compound, symmetry, case, measured, method, remark, result
La2YO3, P-3m1, "neutral La vacancy, 24-atom cell", -, r²SCAN, -, D(E) averaged from about 0.4 eV below to about 0.4 eV above E_F 0.366 states/eV per atom
cubic BaSnO3, Pm-3m, -, band gap = 3.1 eV (perovskite), DD-RSH-CAM, -, computed maximum gap around the Fermi energy 3.833 eV; computed electronic gap between occupied and empty levels 3.833 eV
monoclinic Ag2 Al2 O3 S1, C2, -, -, GGA-PBEsol, -, compression modulus 92 GPa
monoclinic Cd3 Hg4 S1 Te6, Cm, -, -, r²SCAN+SOC, doubtful: it includes the strain energy of another functional's geometry, E_form -0.38 eV per atom
monoclinic Al1 In2 P3, Cm, "(010) surface, 12.2 Å film", -, r²SCAN, -, surface formation energy 0.84 J/m^2
rhombohedral Bi1 In5, R32, "(10-10) surface, 9.9 Å film", -, r²SCAN, "doubtful: the cells may differ in a second way, such as a distortion that only some of them made, so their differences needn't come from the stated change", D(E) averaged from about 0.2 eV below to about 0.2 eV above E_F 0.344 states/eV per atom
tetragonal Cr1 Fe2 Mn5, I4/mmm, "neutral iron-on-manganese antisite defect (next to 4 Fe and 8 Mn), 32-atom cell, from the pure elements", -, GGA-PBEsol, doubtful, formation enthalpy 0.39 eV
trigonal ordered Ba0.5Sr0.5PdP, P-3m1, "phosphorus-site sulfur, 1 in 8", -, LDA, doubtful, D(E) averaged from about 0.4 eV below to about 0.4 eV above E_F 0.545 states/eV per atom